Simulation summary

DFT-PBEsol run on 8-formula-unit SrZrO3 perovskite supercell with 4 Ba substituted for Sr, 1 SQS cell, stress = 0 (remark: not checked against measurements) finished: energy relative to 0.5 perovskite SrZrO3 + 0.5 perovskite BaZrO3 = 51.8 meV per formula unit